[ωB97M-V//ωB97X-D3(BJ)] gaseous MnO⁺, quintet, cation of: manganese monoxide (remark: spin-contaminated): E_elec(S=3) − E_elec(S=2) = 0.46 eV
[B2GP-PLYP-D3(BJ)//ωB97X-D3(BJ)] gaseous FeOF⁺, quintet, cation of: fluorooxoiron (remark: a ground state's spin is unsure; spin-contaminated; an electronic state is unsure): E_elec(S=3) − E_elec(S=2) = -0.09 eV